First-principles data

Crystal; Symmetry; Case; Theory; Remark; Result; measured
CaYIrRh3; R3m, rhombohedral; [0001], [1-100] shear strain component = +1.2%; vdW-DF-cx; -; "density of electronic states g(E) within roughly 0.2 eV on either side of the Fermi level 0.837 states/eV per atom; energy relative to the unstrained structure 0.469 meV per atom; shear stress σ_s 0.718 GPa"; -
PtPdSi4; P4/mmm, tetragonal; at 5 gigapascals; OFR2; -; density of electronic states g(E) within roughly 0.2 eV on either side of the Fermi level 0.304 states/eV per atom; -
Hf2MoVN2; Pm, monoclinic; -; rMS-RPBEl; -; density of electronic states g(E) within roughly 0.2 eV on either side of the Fermi level 0.560 states/eV per atom; -
PtLiAgSb; F-43m, cubic; -; DFT (PBEsol); -; "density of electronic states g(E) within roughly 0.2 eV on either side of the Fermi level 0.283 states/eV per atom; ⟨v_F⟩ 8.542 10⁵ m/s; elastic stiffness c11 109.0 GPa; elastic stiffness c12 112.7 GPa; elastic stiffness c44 43.56 GPa"; -
Mg4PdAl; I422; -; revTPSS; -; density of electronic states g(E) within roughly 0.2 eV on either side of the Fermi level 0.322 states/eV per atom; -
Pd2In3; P-3m1; -2.4% biaxial strain in the (0001) plane; SCAN; -; density of electronic states g(E) within roughly 0.2 eV on either side of the Fermi level 0.245 states/eV per atom; -
CsRbAuF6; Cm, monoclinic; -; OFR2; doubtful: the average over energy may be far from the value at the Fermi level itself, and can even change the other way; density of electronic states g(E) within roughly 0.2 eV on either side of the Fermi level 0.595 states/eV per atom; -
1T-MnSe2; -; (0001) biaxial strain, ε = +0.75%; optB86b-vdW; -; "density of electronic states g(E) within roughly 0.2 eV on either side of the Fermi level 0.622 states/eV per atom; ⟨v_F⟩ 2.776 10⁵ m/s; spin polarization near the Fermi level -26.38 %; maximum site-projected spin moment 2.816 Bohr magnetons; energy relative to the unstrained structure 0.412 meV per atom; avg. in-plane stress (+ = tension) 0.431 GPa"; unstrained MnSe2 (pyrite, Pa-3): ordered moment 5 μB (for Mn)
WPd2Ag; P4/mmm, tetragonal; (001) biaxial strain, ε = +1.5%; rMS-RPBEl; -; "density of electronic states g(E) within roughly 0.2 eV on either side of the Fermi level 0.438 states/eV per atom; ⟨v_F⟩ 5.768 10⁵ m/s; energy relative to the unstrained structure 6.471 meV per atom; avg. in-plane stress (+ = tension) 4.349 GPa"; -
Ti2AlC; R-3m, rhombohedral; -; HSE06 hybrid DFT; -; "density of electronic states g(E) within roughly 0.2 eV on either side of the Fermi level 0.224 states/eV per atom; ⟨v_F⟩ 5.972 10⁵ m/s"; -
RuPdSi2; Pmc2_1, orthorhombic; -; DFT (PBEsol); -; "density of electronic states g(E) within roughly 0.2 eV on either side of the Fermi level 0.177 states/eV per atom; Voigt–Reuss–Hill shear modulus 107.2 GPa; Young's modulus (Voigt–Reuss–Hill average) 273.7 GPa; ν (Hill average) 0.277; longitudinal acoustic velocity (polycrystalline average) 6.620 km s⁻¹; shear sound speed (polycrystalline) 3.675 km s⁻¹"; -
AgCuAl; P-3m1, trigonal; -; rVV10; -; density of electronic states g(E) within roughly 0.2 eV on either side of the Fermi level 0.225 states/eV per atom; -
Mg5Cu3; Cmmm, orthorhombic; at the lattice parameters of Mg5Au3; HSE06 hybrid DFT; -; density of electronic states g(E) within roughly 0.2 eV on either side of the Fermi level 0.296 states/eV per atom; -
D019 Fe3Sn; -; [11-20], [0001] shear strain component = +3.6%; HSE06 hybrid DFT; -; "density of electronic states g(E) within roughly 0.2 eV on either side of the Fermi level 0.297 states/eV per atom; spin polarization near the Fermi level -19.28 %; maximum site-projected spin moment 3.081 Bohr magnetons; energy relative to the unstrained structure 1.655 meV per atom; shear stress σ_s 1.248 GPa"; unstrained Fe3Sn (D0_19, P63/mmc): ordered moment 2.27 μB (for Fe, 77 K)
MoTi3N4; Pmmm, orthorhombic; -; PBEsol+SOC; -; density of electronic states g(E) within roughly 0.2 eV on either side of the Fermi level 0.516 states/eV per atom; -
Ag7Sn; Fm-3m, cubic; (111) biaxial strain, ε = +0.5%; HSE06 hybrid DFT; -; "density of electronic states g(E) within roughly 0.2 eV on either side of the Fermi level 0.258 states/eV per atom; energy relative to the unstrained structure 0.404 meV per atom; avg. in-plane stress (+ = tension) 0.694 GPa"; -
Ca2Ag3Ga; Cm, monoclinic; -; HSE06 hybrid DFT; -; density of electronic states g(E) within roughly 0.2 eV on either side of the Fermi level 0.451 states/eV per atom; -
Ga2SbSe4; I4/m, tetragonal; -; r2SCAN meta-GGA; -; density of electronic states g(E) within roughly 0.2 eV on either side of the Fermi level 0.640 states/eV per atom; -
W8Hg; I4/mmm, tetragonal; +3.6% [001] uniaxial strain, lateral dimensions fixed; r2SCAN meta-GGA; -; "density of electronic states g(E) within roughly 0.2 eV on either side of the Fermi level 0.718 states/eV per atom; energy relative to the unstrained structure 28.34 meV per atom; uniaxial tensile stress (negative in compression) 14.82 GPa"; -
WRuAg2; Cmcm; on the lattice of WRuIr2; DFT (PBEsol); -; density of electronic states g(E) within roughly 0.2 eV on either side of the Fermi level 0.758 states/eV per atom; -
Ta6WPt; I4/mmm, tetragonal; -; r2SCAN meta-GGA; -; density of electronic states g(E) within roughly 0.2 eV on either side of the Fermi level 0.553 states/eV per atom; -
Heusler FeCo2Sn; Fm-3m, cubic; -; HSE06 hybrid DFT; -; "density of electronic states g(E) within roughly 0.2 eV on either side of the Fermi level 0.154 states/eV per atom; spin polarization near the Fermi level 50.30 %; Voigt–Reuss–Hill shear modulus 85.01 GPa; Young's modulus (Voigt–Reuss–Hill average) 215.6 GPa; elastic stiffness c11 236.5 GPa; elastic stiffness c12 114.3 GPa"; -
Ti2AgH2; I4/mmm, tetragonal; at the lattice parameters of Ti2FeH2; r2SCAN+rVV10; -; density of electronic states g(E) within roughly 0.2 eV on either side of the Fermi level 0.921 states/eV per atom; -
tetragonal TaNi3; -; +2.4% biaxial strain parallel to (100), zero out-of-plane strain; r2SCAN+SOC; -; "density of electronic states g(E) within roughly 0.2 eV on either side of the Fermi level 0.390 states/eV per atom; ⟨v_F⟩ 4.261 10⁵ m/s; energy relative to the unstrained structure 21.21 meV per atom; avg. in-plane stress (+ = tension) 11.14 GPa"; -